Computed values

TaPdTe2 [P2_1/c, No. 14] was studied in rVV10, where its formation energy per atom equals -0.27 eV/atom.
Ta2Ni4AlGe5 [I4/mmm] was studied in PBEsol, where its formation energy per atom equals -0.16 eV/atom.
lead disulfide [Pa-3, No. 205] was studied in SevenNet-0 (machine-learned potential), where its formation energy per atom equals -0.25 eV/atom.
Within r2SCAN, ordered Sc4Sn0.5Ge1.5N [Amm2, No. 38] is found to have a formation energy per atom of -1.21 eV/atom.
Within r2SCAN, Ce4Cu3PtIn2 [Amm2] is found to have a formation energy per atom of -0.47 eV/atom.
Within SevenNet-l3i5 (machine-learned potential), PtSbAs [P2_1/c, No. 14] is found to have a formation energy per atom of -0.47 eV/atom.
Within HSE06, ordered W0.1Mo0.9 [P4/mmm, No. 123] (remark: doubtful: it includes the strain energy of another functional's geometry) is found to have a formation energy per atom of 0.01 eV/atom.
Within WC, BaAl2Te4 [P4/nbm] (remark: doubtful: it includes the strain energy of another functional's geometry) is found to have a formation energy per atom of -0.90 eV/atom.
Within HSE06, In12SeS3 [R-3m] is found to have a formation energy per atom of -0.21 eV/atom.
CsRbNiCl5 [Imm2] was studied in SOGGA, where its formation energy per atom equals -1.29 eV/atom.
VMoSiGe3 [Cm, No. 8] was studied in BEEF-vdW, where its formation energy per atom equals -0.15 eV/atom.
Ga8P4AsNSb2 [Cm, No. 8] was studied in PET-OMat-S (machine-learned potential), where its formation energy per atom equals -0.19 eV/atom.